DFT results

## Pd6LuNaO8 [Pm-3]
DFT (r2SCAN) results
a-axis length: 5.742 angstrom